First-principles data

formula  case  functional  remark  result
TiN(100) (clean surface)  reaction [C5H7O2]* + MoCp2H2 → H* + [C5H7O2]MoH(C5H5)2* (MoCp2H2 = bis(cyclopentadienyl)dihydridomolybdenum) at a full inhibitor layer of acetylacetone (enol) (bound by Hacac → C5H7O2* + ½ H2; 3.4 per nm²), lateral cell area 1.78 nm², under 10 Pa of gas  transition-state theory on optB88-vdW//r2SCAN+rVV10  not checked against measurements; a structure isn't fully relaxed; from a constrained structure, not a true saddle; the final products' energy is unknown; with estimated vibrations  log10 of net reaction events per site per second at 150 °C, disregarding competing reactions -65.0; log10 of net reaction events per site per second at 250 °C, disregarding competing reactions -52.7; log10 of net reaction events per site per second at 350 °C, disregarding competing reactions -44.4
a-HfO2 slab with 6.7 surface OH per nm²  reaction Hacac → acac* + H* (by O-H scission; Hacac = acetylacetone (enol)), lateral cell area 1.19 nm², under 10 Pa of gas  transition-state theory on r2SCAN+rVV10  this method missed its lab check on sticking probabilities; one patch of a glass that a learned potential made; the product can fall back, so it assumes a further step that takes 1 s; with estimated vibrations  log10 of net reaction events per site per second at 150 °C, disregarding competing reactions -0.9; log10 of net reaction events per site per second at 250 °C, disregarding competing reactions -2.1; log10 of net reaction events per site per second at 350 °C, disregarding competing reactions -4.0; log10 of net reaction events per site per second at 450 °C, disregarding competing reactions -5.4
amorphous SiO2 with 4.1 OH per nm²  reaction [C4H7O2]* + Ru(tmm)(CO)3 → [C4H7O2]Ru(tmm)(CO)2* + CO (Ru(tmm)(CO)3 = tricarbonyl(trimethylenemethane)ruthenium) at a full inhibitor layer of butanoic acid (bound by nPrCOOH + OH* → C4H7O2* + H2O; 3.4 per nm²), 1.45 nm² cell, gas at 10 Pa  transition-state theory on optB88-vdW//r2SCAN+rVV10  not checked against measurements; an unconfirmed saddle; one patch of a glass that a learned potential made; the slab has a lower form; with estimated vibrations  log10 of net reaction events per site per second at 150 °C, disregarding competing reactions -14.0; log10 of net reaction events per site per second at 250 °C, disregarding competing reactions -11.7; log10 of net reaction events per site per second at 350 °C, disregarding competing reactions -10.0
a-Al2O3 slab with 7.2 surface OH per nm²  reaction O-H* + AlMe2(OiPr) → O-AlMe2* + iPrOH (AlMe2(OiPr) = isopropoxodimethylaluminium) at a full inhibitor layer of (dimethylamino)trimethylsilane (bound by SiMe3(NMe2) + H* → SiC3H9* + C2H7N; 2.7 per nm²), lateral cell area 1.11 nm², under 10 Pa of gas  transition-state theory on optB88-vdW//r2SCAN+rVV10  not checked against measurements; from a constrained structure, not a true saddle; one patch of a glass that a learned potential made; the slab has a lower form; the top may be a constrained point on the way into the layer; with estimated vibrations  log10 of net reaction events per site per second at 150 °C, disregarding competing reactions -1.5; log10 of net reaction events per site per second at 250 °C, disregarding competing reactions -2.4; log10 of net reaction events per site per second at 350 °C, disregarding competing reactions -3.0
bare (110) face of molybdenum  reaction Ru(tmm)(CO)3 → C7H5O3Ru* + H* (by C-H scission; Ru(tmm)(CO)3 = tricarbonyl(trimethylenemethane)ruthenium) at a full inhibitor layer of butylphosphonic acid (bound by BuPO3H2 → PC4H10O3* + ½ H2; 5.9 per nm²), lateral cell area 1.54 nm², under 10 Pa of gas  transition-state theory on rev-vdW-DF2//r2SCAN+rVV10  not checked against measurements; from a constrained structure, not a true saddle; the final products' energy is unknown; with estimated vibrations  log10 of net reaction events per site per second at 150 °C, disregarding competing reactions -120.7; log10 of net reaction events per site per second at 250 °C, disregarding competing reactions -98.2; log10 of net reaction events per site per second at 350 °C, disregarding competing reactions -82.9
bare (0001) face of ruthenium  reaction HfCp(NMe2)3 → C11H22HfN3* + H* (by C-H scission; HfCp(NMe2)3 = (cyclopentadienyl)tris(dimethylamido)hafnium) at a full inhibitor layer of ethanol (bound by EtOH → C2H5O* + ½ H2; 5.7 per nm²), lateral cell area 1.57 nm², under 10 Pa of gas  transition-state theory on r2SCAN+rVV10  not checked against measurements; a product has no bond to the surface, and might desorb; an unconfirmed saddle; assumes that the H is carried off; the inhibitors move aside, over an unknown barrier; with estimated vibrations  log10 of net reaction events per site per second at 150 °C, disregarding competing reactions -16.3; log10 of net reaction events per site per second at 250 °C, disregarding competing reactions -14.6; log10 of net reaction events per site per second at 350 °C, disregarding competing reactions -13.3
bare (110) face of tungsten  reaction AlMe2(OiPr) → AlMe(OiPr)* + Me* (AlMe2(OiPr) = isopropoxodimethylaluminium) at a full inhibitor layer of (dimethylamino)trimethylsilane (bound by SiMe3(NMe2) → SiC5H14N* + ½ H2; 2.0 per nm²), lateral cell area 1.48 nm², under 10 Pa of gas  transition-state theory on r2SCAN+rVV10  not checked against measurements; from a constrained structure, not a true saddle; the product can fall back, so it assumes a further step that takes 1 s; the top may be a constrained point on the way into the layer; with estimated vibrations  log10 of net reaction events per site per second at 150 °C, disregarding competing reactions -2.6; log10 of net reaction events per site per second at 250 °C, disregarding competing reactions -2.5; log10 of net reaction events per site per second at 350 °C, disregarding competing reactions -3.6
bare (100)-oriented Si surface reconstructed into a p(2×2) pattern of tilted dimers  reaction SiH3Me → SiH2Me* + H* (SiH3Me = methylsilane), lateral cell area 1.18 nm², under 10 Pa of gas  transition-state theory on r2SCAN+rVV10  this method missed its lab check on sticking probabilities; a lower path may exist  log10 of net reaction events per site per second at 150 °C, disregarding competing reactions 4.0; log10 of net reaction events per site per second at 250 °C, disregarding competing reactions 3.5; log10 of net reaction events per site per second at 350 °C, disregarding competing reactions 3.1; log10 of net reaction events per site per second at 450 °C, disregarding competing reactions 2.8
amorphous Si3N4 with 4.3×10¹⁴ cm⁻² NH2 and 4.3×10¹⁴ cm⁻² NH  reaction [C5H7O2]* + HfCp(NMe2)3 → NMe2* + [C5H7O2]Hf(C5H5)(NMe2)2 (HfCp(NMe2)3 = (cyclopentadienyl)tris(dimethylamido)hafnium) at a full inhibitor layer of acetylacetone (enol) (bound by Hacac + NH2* → C5H7O2* + NH3; 3.4 per nm²), less one molecule per cell,, lateral cell area 1.16 nm², under 10 Pa of gas  transition-state theory on r2SCAN+rVV10  not checked against measurements; from a constrained structure, not a true saddle; its edge-sharing tetrahedra may be unusually reactive; one patch of a glass that a learned potential made; the final products' energy is unknown; the slab has a lower form; with estimated vibrations  log10 of net reaction events per site per second at 150 °C, disregarding competing reactions -45.8; log10 of net reaction events per site per second at 250 °C, disregarding competing reactions -37.8; log10 of net reaction events per site per second at 350 °C, disregarding competing reactions -32.4
bare (111) face of copper  reaction [C4H10N]* + Ru(EtCp)2 → EtCp* + [C4H10N]Ru(EtCp) (Ru(EtCp)2 = bis(ethylcyclopentadienyl)ruthenium) at a full inhibitor layer of butylamine (bound by BuNH2 → C4H10N* + ½ H2; 6.1 per nm²), less one molecule per cell,, lateral cell area 1.48 nm², under 10 Pa of gas  transition-state theory on rev-vdW-DF2//r2SCAN+rVV10  not checked against measurements; a higher saddle may lie on the way; an inhibitor lifts off the surface, over an unknown barrier; from a constrained structure, not a true saddle; includes a rearrangement of the surface; the reference layer relaxed to a lower form; the top may be a constrained point on the way into the layer; with estimated vibrations  log10 of net reaction events per site per second at 150 °C, disregarding competing reactions -28.8; log10 of net reaction events per site per second at 250 °C, disregarding competing reactions -22.6; log10 of net reaction events per site per second at 350 °C, disregarding competing reactions -18.4